When Sr3HfTiO7 [I4mm] is calculated with PBEsol, the mean electron effective mass is 0.65 m_e. We ran PBE on orthorhombic Ag1 Cl6 K4 Na1 [Cmmm] and found that its mean electron effective mass is 0.52 m_e.